AuAg3Na4Te2Se2 (Fmm2) / PET-MAD-S 1.6 (machine-learned potential) (remark: doubtful: the cell and its end members may not have kept one structure) / mixing energy relative to Na2Ag2TeSe and Na2Au2TeSe in the P4mm structure -3.321 meV atom⁻¹